Computed values

With optB88-vdW//r2SCAN+rVV10, we obtain for the reaction Hf(NEtMe)4 → Hf(NEtMe)3* + NEtMe* (Hf(NEtMe)4 = tetrakis(ethylmethylamido)hafnium) on amorphous Al2O3 with 7.2 F per nm² (2.22 nm² cell) (remark: r2SCAN+rVV10 missed its lab check on barriers; includes a rearrangement of the surface; one patch of a glass that a learned potential made; the slab has a lower form) an activation energy E$_a$ referenced to the adsorbed state of 0.83 eV. Calculations on the reaction MoO2Cl2 → MoOCl2* + O* at a full inhibitor layer of aniline (bound by aniline → C6H6N* + ½ H2; 3.0 per nm²) on bare rhodium(111) (0.99 nm² cell) with r2SCAN+rVV10 (remark: not checked against measurements; r2SCAN+rVV10's magnetism here may be an artefact) yield an adsorbed-product state energy with respect to the isolated reactants of -0.33 eV. Calculations on the reaction O-H* + Co(iPr-amd)2 → O-Co(iPr-amd)* + HiPr-amd (Co(iPr-amd)2 = bis(N,N'-diisopropylacetamidinato)cobalt) at a full inhibitor layer of (dimethylamino)trimethylsilane (bound by SiMe3(NMe2) + H* → SiC3H9* + C2H7N; 0.7 per nm²) on model SiOCH: methylated a-SiO$_2$, 2.8 Si-CH$_3$ nm⁻², 1.4 OH nm⁻² (1.45 nm² cell) with rev-vdW-DF2//r2SCAN+rVV10 (remark: not checked against measurements; from a constrained structure, not a true saddle; one patch of a glass that a learned potential made; the slab may have a lower form) yield a ΔE‡ relative to the separated reactants of -0.21 eV, an activation energy E$_a$ referenced to the adsorbed state of 0.53 eV and an inhibitor-induced shift in transition-state energy (inhibited minus uninhibited surface, each at its best site) of 0.53 eV. Calculations on the reaction Mo(NtBu)2(NMe2)* + H2 → MoH(NtBu)2* + HNMe2 on amorphous HfO$_2$ (6.7 OH per nm²) with Mo(NtBu)2(NMe2)2 chemisorbed at a surface O-H site as O-Mo(NtBu)2(NMe2)* after loss of one dimethylamine molecule (2.39 nm² cell) with rev-vdW-DF2//r2SCAN+rVV10 (remark: not checked against measurements; one patch of a glass that a learned potential made) yield a ΔE‡ relative to the separated reactants of 1.29 eV, an adsorbed-product state energy with respect to the isolated reactants of 0.02 eV, an energy of the separated products relative to the separated reactants of 0.86 eV and an E$_{des}$ of the gaseous product of 0.84 eV. Calculations on trimethylaluminium adsorbed on Ru(0001) surface covered by disordered RuO$_2$ with 3.8 OH/nm² (Ru native-oxide model) (1.57 nm² cell) with r2SCAN+rVV10 (remark: a lower, reacted state exists; includes a change of the surface's moments; includes a rearrangement of the surface; one patch of a glass that a learned potential made) yield a shortest adsorbate–surface Al–O distance (Al of the adsorbate, O of the surface) of 1.78 Å, a shortest adsorbate–surface C–Ru distance (C of the adsorbate, Ru of the surface) of 2.18 Å, a max. Δd/d$_0$ of the molecule's Al-C bonds on adsorption of 11 % and a q$_{Bader}$ of the adsorbed molecule of 0.88 e. With transition-state theory on r2SCAN+rVV10, we obtain for the reaction SiH3(NSi2H6) → SiH3* + NSi2H6* at a full inhibitor layer of aniline (bound by aniline → C6H6N* + ½ H2; 4.5 per nm²), less one molecule per cell, on bare (100) face of TiN (1.78 nm² cell, gas at 10 Pa) (remark: not checked against measurements; from a constrained structure, not a true saddle; the product can fall back, so it assumes a further step that takes 1 s; the top may be a constrained point on the way into the layer; with estimated vibrations) a log₁₀ of the net reaction rate per surface site (s⁻¹) at 150 °C, side reactions ignored of -6.1, a log₁₀ of the net reaction rate per surface site (s⁻¹) at 250 °C, side reactions ignored of -8.0 and a log₁₀ of the net reaction rate per surface site (s⁻¹) at 350 °C, side reactions ignored of -9.2. With transition-state theory on r2SCAN+rVV10, we obtain for bis(ethylcyclopentadienyl)ruthenium adsorbed on a full inhibitor layer of butanethiol (bound by BuSH + OH* → C4H9S* + H2O; 5.5 per nm²) on hydroxylated wurtzite ZnO(0001) (5.6 bridging OH/nm²) (1.44 nm² cell, gas at 10 Pa) (remark: not checked against measurements; the polar slab has an unscreened field; with estimated vibrations) a log10 of the equilibrium fractional coverage by the intact molecule at 250 °C, ignoring reactions of -10.5. Calculations on the reaction Ru(tmm)(CO)3 → Ru(tmm)(CO)2* + CO (Ru(tmm)(CO)3 = tricarbonyl(trimethylenemethane)ruthenium) at a full inhibitor layer of aniline (bound by aniline + OH* → C6H6N* + H2O; 4.3 per nm²) on a-InGaZnO$_4$ with an OH site density of 6.9 sites/nm² (1.16 nm² cell, gas at 10 Pa) with transition-state theory on optB88-vdW//r2SCAN+rVV10 (remark: not checked against measurements; from a constrained structure, not a true saddle; one patch of a glass that a learned potential made; the final products' energy is unknown; the slab has a lower form; with estimated vibrations) yield a log₁₀ of the net reaction rate per surface site (s⁻¹) at 150 °C, side reactions ignored of -45.3, a log₁₀ of the net reaction rate per surface site (s⁻¹) at 250 °C, side reactions ignored of -36.8 and a log₁₀ of the net reaction rate per surface site (s⁻¹) at 350 °C, side reactions ignored of -31.0. With transition-state theory on rev-vdW-DF2//r2SCAN+rVV10, we obtain for tris(methylcyclopentadienyl)yttrium adsorbed on a-Si$_3$N$_4$ with an areal density of 4.3 per nm² for NH$_2$ and 4.3 per nm² for NH (1.16 nm² cell, gas at 10 Pa) (remark: not checked against measurements; one patch of a glass that a learned potential made; the reference surface relaxed to a lower form; the slab has a lower form) a log10 of the equilibrium fractional coverage by the intact molecule at 250 °C, ignoring reactions of -3.6. Calculations on the reaction Hf(NMe2)4 → C8H23HfN4* + H* (by C-H scission; Hf(NMe2)4 = tetrakis(dimethylamido)hafnium) at a full inhibitor layer of (dimethylamino)dimethyl(octyl)silane (bound by SiMe2(nOct)(NMe2) → SiC11H26N* + CH3*; 1.3 per nm²) on bare tungsten(110) (1.48 nm² cell, gas at 10 Pa) with transition-state theory on optB88-vdW//r2SCAN+rVV10 (remark: not checked against measurements; with estimated vibrations) yield a decadic logarithm of the reaction probability per incident molecule at 250 °C of -10.5. With transition-state theory on optB88-vdW//r2SCAN+rVV10, we obtain for the reaction [C8H18O3P]H* + Ru(EtCp)2 → [C8H18O3P]Ru(EtCp)* + EtCpH (Ru(EtCp)2 = bis(ethylcyclopentadienyl)ruthenium) at a full inhibitor layer of octylphosphonic acid (bound by OctPO3H2 → PC8H18O3* + ½ H2; 5.7 per nm²), less one molecule per cell, on bare ruthenium(0001) (1.57 nm² cell, gas at 10 Pa) (remark: not checked against measurements; a higher saddle may lie on the way; an inhibitor lifts off the surface, over an unknown barrier; an unconfirmed saddle; the reference layer relaxed to a lower form; with estimated vibrations) a log10 of the first-order rate constant for reaction of the adsorbed species, in s⁻¹, at 250 °C of -17.5. Calculations on bis(acetylacetonato)dicarbonylruthenium adsorbed on native cobalt oxide, modelled as wurtzite CoO(0001) with 5.7 bridging OH/nm² (1.40 nm² cell, gas at 10 Pa) with transition-state theory on r2SCAN+rVV10 (remark: not checked against measurements; a lower, reacted state exists) yield a log10 of the equilibrium fractional coverage by the intact molecule at 250 °C, ignoring reactions of -5.5. With transition-state theory on optB88-vdW//r2SCAN+rVV10, we obtain for the reaction Hf(MeCp)2Me2 → C14H19Hf* + H* (by C-H scission; Hf(MeCp)2Me2 = dimethylbis(methylcyclopentadienyl)hafnium) on a-MoO$_3$ with 4.1 OH/nm² (Mo native oxide model) (1.46 nm² cell, gas at 10 Pa) (remark: r2SCAN+rVV10 missed its lab check on sticking probabilities; a higher saddle may lie on the way; an unconfirmed saddle; an upper limit; one patch of a glass that a learned potential made; with estimated vibrations) a log10 of the first-order rate constant for reaction of the adsorbed species, in s⁻¹, at 250 °C of -4.2. With ωB97M-V//r2SCAN+rVV10, we obtain for the reaction Zr(NMe2)4 → Zr(NMe2)3* + NMe2* (Zr(NMe2)4 = tetrakis(dimethylamido)zirconium) at a full inhibitor layer of aniline (bound by aniline + OH* → C6H6N* + H2O; 2.3 per nm²), less one molecule per cell, on hydroxylated monoclinic ZrO2(-111), with 4.5 bridging OH per nm² (1.33 nm² cell) (remark: not checked against measurements) a ΔE‡ relative to the separated reactants of -1.65 eV, an activation energy E$_a$ referenced to the adsorbed state of 0.81 eV and an inhibitor-induced shift in transition-state energy (inhibited minus uninhibited surface, each at its best site) of 0.24 eV. Calculations on the reaction Hf(NMe2)4 → Hf(NMe2)3* + NMe2* (Hf(NMe2)4 = tetrakis(dimethylamido)hafnium) at a full inhibitor layer of butanethiol (bound by BuSH → C4H9S* + H*; 3.6 per nm²) on clean CoSi$_2$(111) whose top three atomic planes are Si, Co and Si, in that order (1.10 nm² cell) with rev-vdW-DF2//r2SCAN+rVV10 (remark: not checked against measurements; a surface atom is drawn up, over an unknown barrier; from a constrained structure, not a true saddle) yield a ΔE‡ relative to the separated reactants of 4.59 eV, an activation energy E$_a$ referenced to the adsorbed state of 5.32 eV and an inhibitor-induced shift in transition-state energy (inhibited minus uninhibited surface, each at its best site) of 7.18 eV. With HSE06-D3(BJ)//r2SCAN+rVV10, we obtain for the reaction Si-H* + Hf(OiPr)4 → Si-Hf(OiPr)3* + iPrOH (Hf(OiPr)4 = tetraisopropoxohafnium) on Si(100)-(2×1), with one H on each dimer atom (2.36 nm² cell) (remark: r2SCAN+rVV10 missed its lab check on barriers) an activation energy E$_a$ referenced to the adsorbed state of 1.06 eV and a ΔE‡ relative to the separated reactants of 0.12 eV. Calculations on the reaction Ta(NMe2)5 → Ta(NMe2)4* + NMe2* (Ta(NMe2)5 = pentakis(dimethylamido)tantalum) at a full inhibitor layer of acetic acid (bound by AcOH → C2H3O2* + ½ H2; 5.2 per nm²) on clean c-TaN(100), distorted (1.54 nm² cell, gas at 10 Pa) with transition-state theory on rev-vdW-DF2//r2SCAN+rVV10 (remark: not checked against measurements; from a constrained structure, not a true saddle; its electronic state is in doubt; the final products' energy is unknown; the ideal slab's distortion is peculiar to this cell; with estimated vibrations) yield a log₁₀ of the net reaction rate per surface site (s⁻¹) at 150 °C, side reactions ignored of -53.5, a log₁₀ of the net reaction rate per surface site (s⁻¹) at 250 °C, side reactions ignored of -44.3 and a log₁₀ of the net reaction rate per surface site (s⁻¹) at 350 °C, side reactions ignored of -38.1. Calculations on MoCl5 adsorbed on a full inhibitor layer of (dimethylamino)dimethyl(octyl)silane (bound by SiMe2(nOct)(NMe2) → SiC12H28N* + ½ H2; 2.6 per nm²) on bare molybdenum(110) (1.54 nm² cell) with r2SCAN+rVV10 (remark: not checked against measurements; the adsorbed precursor is ionized, so this holds only at about one per cell) yield a ΔE$_{ads}$ for the molecularly adsorbed state (negative = stable) of -2.42 eV. Calculations on the reaction C12H28NSi* → CH2* + C11H26NSi* at a full inhibitor layer of (dimethylamino)dimethyl(octyl)silane (bound by SiMe2(nOct)(NMe2) → SiC12H28N* + ½ H2; 1.3 per nm²) on bare Cu(111) (1.48 nm² cell) with rev-vdW-DF2//r2SCAN+rVV10 (remark: r2SCAN+rVV10 missed its lab check on layers' densities and losses; counts from a higher form of the layer; the products may lie far above their lowest places) yield a ΔE$_{rxn}$ (adsorbed products) of 1.42 eV. With rev-vdW-DF2//r2SCAN+rVV10, we obtain for H2 adsorbed on Cu2O(100) with 5.6 bridging OH per nm² (a model of copper's native oxide), carrying the product of Mo(C6H6)2 → C12H11Mo* + H* (by C-H scission) (1.43 nm² cell) (remark: not checked against measurements; the precursor's own reaction is doubtful) a ΔE$_{ads}$ for the molecularly adsorbed state (negative = stable) of -0.10 eV. With optB88-vdW//r2SCAN+rVV10, we obtain for tricarbonyl(1,3-cyclohexadiene)ruthenium adsorbed on bare Co(0001) (0.84 nm² cell) (remark: not checked against measurements) a ΔE$_{ads}$ for the molecularly adsorbed state (negative = stable) of -2.42 eV. With optB88-vdW//r2SCAN+rVV10, we obtain for Si2H6 adsorbed on adsorbate-free Ge(100) with p(2×2) dimer buckling (1.28 nm² cell) (remark: not checked against measurements) a ΔE$_{ads}$ for the molecularly adsorbed state (negative = stable) of -0.56 eV. Calculations on the reaction O-H* + MoCl5 → O-MoCl4* + HCl on Si$_{0.5}$Ge$_{0.5}$(100) with OH on each dimer's Si and H on its Ge, on alternate sides of the row (1.22 nm² cell) with r2SCAN+rVV10 (remark: one random arrangement of the alloy) yield a d$_{TS}$(H–Cl) of the bond formed in the reaction of 1.43 Å, a d$_{TS}$(Mo–O) of the bond formed in the reaction of 2.03 Å, a d$_{TS}$(O–H) of the bond cleaved in the reaction of 1.41 Å, a d$_{TS}$(Mo–Cl) of the bond cleaved in the reaction of 2.59 Å, a lower bound for the imaginary normal-mode frequency of the first-order saddle point of 435 cm⁻¹ and a ZPE correction to the transition-state energy, relative to the separated reactants of -0.11 eV.